DFT results

formula, symmetry, system, theory, net spin on all the C atoms [electrons], net spin on all the Mo atoms [electrons], net spin on all the Si atoms [electrons]
3C-SiC, F-43m, "Mo on Si's site, 3C polytype, charge +1, spin 1/2, about D2d symmetry", PBEsol on HSE06 geometries, 0.14, 0.70, 0.16